Computed values

Compound; Case; Functional; Remark; Result
CH2CHCH(CH2)O* → CH2CHCHCH2* + O* on Rh(100); -; harmonic transition-state theory on RPBE//rev-vdW-DF2; -; "log10(k_1/s⁻¹), forward step, T = 200 °C 7.0; log10(k_1/s⁻¹), forward step, T = 300 °C 8.2; log10(k_1/s⁻¹), forward step, T = 400 °C 9.0; log₁₀(k_−1/s⁻¹), reverse step, per site with θ = 1 for each reacting adsorbate, T = 300 °C -0.5"
Ir(Me-amd)(CO)2* → Ir(CH3NC(CH3)NCH2)(CO)2* + H* over Ir(111) at 11.2 preadsorbed Al per nm²; 1.61 nm² cell, Me-amd: N,N'-dimethylacetamidinate; harmonic transition-state theory on r2SCAN+rVV10//rev-vdW-DF2; "the same calculation in rev-vdW-DF2 missed its lab check on clean surfaces' barriers; the surface itself rearranges; an adsorbed state may be short-lived; the barrier may be far too high, as the path may not begin at the reactant's lowest pose; the search may have missed a lower arrangement of the layer; only an estimate, as no saddle converged; may be too fast, as any rise to the separated fragments isn't counted"; "log10(k_1/s⁻¹), forward step, T = 200 °C -1.9; log10(k_1/s⁻¹), forward step, T = 300 °C 0.8; log10(k_1/s⁻¹), forward step, T = 400 °C 2.7"
surface reaction CH3C(O)2CHC(CH2)O(ads) + O(ads) → CH3C(O)2CC(CH2)O(ads) + OH(ads) on Mo(111); -; harmonic transition-state theory on RPBE//rev-vdW-DF2; -; "log₁₀(k_1/s⁻¹), forward step, per site with θ = 1 for each adsorbed reactant, T = 200 °C -2.8; log₁₀(k_1/s⁻¹), forward step, per site with θ = 1 for each adsorbed reactant, T = 300 °C 0.0; log₁₀(k_1/s⁻¹), forward step, per site with θ = 1 for each adsorbed reactant, T = 400 °C 2.0; log₁₀(k_−1/s⁻¹), reverse step, per site with θ = 1 for each reacting adsorbate, T = 300 °C 3.4"
reaction HCHO* → CH2* + O* on Ru(0001) precovered with 1.3 DMBD per nm²; 1.59 nm² cell, dmbd: 2,3-dimethylbutadiene; harmonic transition-state theory on optB88-vdW//rev-vdW-DF2; the same calculation in rev-vdW-DF2 missed its lab check on clean surfaces' barriers; "log10(k_1/s⁻¹), forward step, T = 200 °C 4.7; log10(k_1/s⁻¹), forward step, T = 300 °C 6.2; log10(k_1/s⁻¹), forward step, T = 400 °C 7.3; log₁₀(k_−1/s⁻¹), reverse step, per site with θ = 1 for each reacting adsorbate, T = 300 °C -2.9"